Computed values

Calculations on a surface Zr atom (bonded to 6 O, and to F and C of the adsorbate; 1.2 Å below the adsorbate-free surface's top heavy atom) beside reacted hexafluorobutadiene (split into C4F4 (on O and Zr) and 2 × F (on Zr)) on bare monoclinic ZrO2(-111) (coverage 0.75 per nm²) with r2SCAN+rVV10 (remark: other products may be lower) yield a shortest Zr-O bond distance of 2.03 Å, a longest Zr–O bond of 2.44 Å, a d(Zr–F_ads) of 2.10 Å and a d(Zr–C_ads) of 2.44 Å.